Crystal & System & Functional & Remark & Result \\
\hline
gaseous PbI2 & name: lead diiodide & r2SCAN-D4//ωB97X-D3(BJ) & not checked against measurements & IP_vert 8.70 eV; adiabatic IP (cation undergoes rearrangement) 8.53 eV; adiabatic electron affinity E$_{ea}$ 1.99 eV \\
gaseous GeH2Cl & name: chlorogermyl radical & B2GP-PLYP-D3(BJ)//ωB97X-D3(BJ) & not checked against measurements & IP_vert 8.92 eV; adiabatic ionization potential 7.94 eV; vertical EA 1.45 eV; adiabatic electron affinity E$_{ea}$ 2.25 eV; anion VDE 2.87 eV \\
gaseous SnEt4 & name: tetraethyltin & r2SCAN-D4//ωB97X-D3(BJ) & not checked against measurements & IP_vert 8.25 eV; adiabatic ionization potential 7.65 eV \\
gaseous InH2(NiPr2) & name: (diisopropylamido)dihydridoindium & B2GP-PLYP-D3(BJ)//ωB97X-D3(BJ) & not checked against measurements & IP_vert 7.55 eV; adiabatic ionization potential 6.98 eV; adiabatic electron affinity E$_{ea}$ 0.36 eV; anion VDE 1.10 eV \\
gaseous GaCl(NEt2) & name: chloro(diethylamido)gallium & r2SCAN-D4//ωB97X-D3(BJ) & not checked against measurements & IP_vert 8.16 eV; vertical EA 1.50 eV; adiabatic electron affinity E$_{ea}$ 2.24 eV; anion VDE 2.79 eV \\
gaseous W(CO)5(NCMe) & name: (acetonitrile)pentacarbonyltungsten & ωB97M-V//ωB97X-D3(BJ) & not checked against measurements; far from the other functionals & IP_vert 7.12 eV; adiabatic ionization potential 6.94 eV \\
gaseous NiCl2(PH3) & name: dichloro(phosphine)nickel & CCSD(T)//ωB97X-D3(BJ) & not checked against measurements & IP_vert 9.74 eV; vertical EA 2.45 eV; adiabatic electron affinity E$_{ea}$ 2.68 eV; anion VDE 3.01 eV \\
gaseous TiCl2(NH2) & name: amidodichlorotitanium & PBE0-D3(BJ)//ωB97X-D3(BJ) & not checked against measurements & IP_vert 8.32 eV; adiabatic ionization potential 8.10 eV; vertical EA 0.84 eV; adiabatic electron affinity E$_{ea}$ 1.23 eV; anion VDE 1.82 eV \\
gaseous TeCl(NCO) & name: chloro(isocyanato)tellurium & r2SCAN-D4//ωB97X-D3(BJ) & not checked against measurements & IP_vert 8.53 eV; adiabatic ionization potential 8.47 eV; vertical EA 0.98 eV; adiabatic electron affinity E$_{ea}$ 2.76 eV; anion VDE 3.61 eV \\
gaseous TaF4Cl & name: chlorotetrafluorotantalum & B2GP-PLYP-D3(BJ)//ωB97X-D3(BJ) & not checked against measurements & IP_vert 12.98 eV; adiabatic ionization potential 11.29 eV; vertical EA 0.82 eV; adiabatic electron affinity E$_{ea}$ 1.42 eV; anion VDE 2.10 eV \\
gaseous GeF(dmamp) & name: (1-dimethylamino-2-methyl-2-propoxo)fluorogermanium & B2GP-PLYP-D3(BJ)//ωB97X-D3(BJ) & not checked against measurements & IP_vert 8.70 eV; adiabatic ionization potential 8.02 eV \\
gaseous Si(SiH3)F2 & name: difluoro(silyl)silicon & CCSD(T)//ωB97X-D3(BJ) & not checked against measurements & IP_vert 8.52 eV; vertical EA 1.31 eV; adiabatic electron affinity E$_{ea}$ 1.96 eV; anion VDE 2.51 eV \\
gaseous SiMe3(iPr) & name: isopropyltrimethylsilane & CCSD(T)//ωB97X-D3(BJ) & not checked against measurements & IP_vert 9.67 eV; adiabatic ionization potential 8.61 eV \\
gaseous Mo(iPrCp)H & name: hydrido(isopropylcyclopentadienyl)molybdenum & r2SCAN-D4//ωB97X-D3(BJ) & not checked against measurements; a ground state's spin is unsure & IP_vert 6.29 eV; adiabatic ionization potential 6.00 eV; vertical EA 0.49 eV; adiabatic electron affinity E$_{ea}$ 0.97 eV; anion VDE 1.17 eV \\
gaseous Si(nPr)F2 & name: difluoro(propyl)silicon & CCSD(T)//ωB97X-D3(BJ) & not checked against measurements & IP_vert 8.57 eV; adiabatic ionization potential 7.17 eV; vertical EA 0.94 eV; anion VDE 2.27 eV \\
gaseous AlMe2(AsH3) & name: (arsine)dimethylaluminium & B2GP-PLYP-D3(BJ)//ωB97X-D3(BJ) & not checked against measurements & IP_vert 6.05 eV; adiabatic ionization potential 5.21 eV; vertical EA 0.29 eV; adiabatic electron affinity E$_{ea}$ 0.67 eV; anion VDE 0.95 eV \\
gaseous SnCl3(NHMe) & name: trichloro(methylamido)tin & ωB97M-V//ωB97X-D3(BJ) & not checked against measurements & IP_vert 9.71 eV; vertical EA 0.52 eV; adiabatic electron affinity E$_{ea}$ 2.02 eV; anion VDE 3.49 eV \\
gaseous Si(iBu)F3 & name: trifluoro(isobutyl)silane & ωB97M-V//ωB97X-D3(BJ) & not checked against measurements & IP_vert 11.47 eV; adiabatic ionization potential 10.36 eV \\
gaseous Ca(allyl) & name: (allyl)calcium & CCSD(T)//ωB97X-D3(BJ) & not checked against measurements & IP_vert 5.39 eV; adiabatic ionization potential 5.31 eV; vertical EA 0.84 eV; adiabatic electron affinity E$_{ea}$ 0.92 eV; anion VDE 0.97 eV \\
gaseous TaCl5(thf) & name: pentachloro(tetrahydrofuran)tantalum & B2GP-PLYP-D3(BJ)//ωB97X-D3(BJ) & not checked against measurements & IP_vert 10.12 eV; adiabatic ionization potential 9.43 eV; vertical EA 1.77 eV; adiabatic electron affinity E$_{ea}$ 2.07 eV; anion VDE 2.30 eV \\
gaseous Si(iPr)Cl3 & name: trichloro(isopropyl)silane & ωB97M-V//ωB97X-D3(BJ) & not checked against measurements & IP_vert 10.71 eV; adiabatic ionization potential 9.72 eV; anion VDE 2.38 eV \\
gaseous C2F5CH2OH & name: 2,2,3,3,3-pentafluoro-1-propanol & r2SCAN-D4//ωB97X-D3(BJ) & this method's mean absolute error is over its lab check's limit & IP_vert 10.93 eV \\
gaseous S(OH)(OEt) & name: ethoxo(hydroxo)sulfur & CCSD(T)//ωB97X-D3(BJ) & not checked against measurements & IP_vert 8.93 eV; adiabatic ionization potential 8.34 eV; adiabatic electron affinity (rearranged anion) 1.22 eV; VDE of the anion after isomerisation 2.07 eV \\
gaseous CH2=C=CH2 & name: allene & r2SCAN-D4//ωB97X-D3(BJ) & this method's mean absolute error is over its lab check's limit & IP_vert 9.97 eV \\
gaseous SnMe(CF3) & name: methyl(trifluoromethyl)tin & CCSD(T)//ωB97X-D3(BJ) & not checked against measurements & IP_vert 9.10 eV; adiabatic ionization potential 8.67 eV; vertical EA 1.38 eV; adiabatic electron affinity E$_{ea}$ 1.50 eV; anion VDE 1.57 eV \\
gaseous HfCl(NH2)3 & name: triamidochlorohafnium & ωB97M-V//ωB97X-D3(BJ) & not checked against measurements & IP_vert 9.66 eV; adiabatic ionization potential 8.81 eV \\
gaseous SnH2(OMe2) & name: (dimethyl ether)dihydridotin & r2SCAN-D4//ωB97X-D3(BJ) & not checked against measurements & IP_vert 7.77 eV; adiabatic ionization potential 7.23 eV; AEA to a weakly bound anionic complex of fragments 0.87 eV; vertical detachment energy (VDE) of the anion as a loosely bound fragment complex 1.54 eV \\
gaseous Mn(O2CH)2 & name: bis(formato)manganese & ωB97M-V//ωB97X-D3(BJ) & not checked against measurements & IP_vert 10.47 eV; adiabatic ionization potential 8.92 eV \\
gaseous GaCl3(NCMe) & name: (acetonitrile)trichlorogallium & PBE0-D3(BJ)//ωB97X-D3(BJ) & not checked against measurements & IP_vert 10.21 eV; adiabatic ionization potential 9.69 eV; AEA to a weakly bound anionic complex of fragments 1.57 eV; vertical detachment energy (VDE) of the anion as a loosely bound fragment complex 3.73 eV \\
gaseous IrF2Cl & name: chlorodifluoroiridium & B2GP-PLYP-D3(BJ)//ωB97X-D3(BJ) & not checked against measurements & IP_vert 10.41 eV; vertical EA 2.78 eV \\
gaseous TiOF & name: fluorooxotitanium & r2SCAN-D4//ωB97X-D3(BJ) & not checked against measurements; an electronic state is unsure & IP_vert 8.39 eV; adiabatic ionization potential 7.70 eV; vertical EA 1.38 eV \\
gaseous AsH2I & name: iodoarsine & B2GP-PLYP-D3(BJ)//ωB97X-D3(BJ) & - & IP_vert 9.22 eV \\